| Crystal | System | Functional | Remark | ν̃_harm [cm^-1] |
|---|---|---|---|---|
| α-cristobalite SiO2(101) surface with 4.9 single silanol groups per nm² | band of the bend of OH bonded to Si (the lower in wavenumber of 2 such; one mode per cell) at the reacting site after the step Ge-O-H* + Hf(NMe2)4 → Ge-O-Hf(NMe2)3* + HNMe2 (earlier: GeCl4 binds at O-H and loses Cl as HCl, then H2O replaces the grafted group's Cl with OH, releasing HCl (three times)), 1.6 nm² cell | PBEsol | such values missed their lab check in r2SCAN+rVV10; the product may have lower forms | 1054 |